Computed values

We ran r2SCAN+SOC on Pd4S in No. 114 (r2SCAN-relaxed structure) and found that its average Fermi velocity is 2.93 ×10⁵ m/s. When LiHg3 in P63/mmc (r2SCAN structure) is calculated with r2SCAN+SOC, the average Fermi velocity is 11.0 ×10⁵ m/s. We ran r2SCAN on ψ-Au3In2 (r2SCAN-relaxed structure) (remark: the lattice has imaginary phonons at 295 K in one or more functionals) and found that its average Fermi velocity is 12.3 ×10⁵ m/s. We ran r2SCAN on γ-MoNi3 (geometry optimized at the r²SCAN level, axis convention a < c < b) and found that its average Fermi velocity is 3.22 ×10⁵ m/s.